## hydroxylated α-cristobalite SiO2(101) (single silanols, 4.9 OH/nm²), band of the Hf-O stretch of O bonded to Hf and Zn (mixed with the motion of the slab's own bonds; one mode per cell) at the reacting site after the step Zn-O-H* + Hf(NMe2)4 → Zn-O-Hf(NMe2)3* + HNMe2 (earlier: ZnMe2 binds at O-H and loses Me as CH4, then H2O replaces the grafted group's Me with OH, releasing CH4), 1.6 nm² cell
rev-vdW-DF2 results
remark: the product may have lower forms
average length of the stretching bonds: 1.907 Å